Simulation summary

Formula; Symmetry; System; Theory; Hole conductivity effective mass (directional harmonic mean) [m_0]; ΔE vs. the undeformed cell [meV per atom]; Mean biaxial stress (tension positive) [GPa]; experimental value
wurtzite GaN; P63mc; -1% biaxial strain in the (0001) plane; AM05; 0.426; 2.895; -4.105; unstrained GaN (P63mc): hole mass = 0.6 m_e (300 K)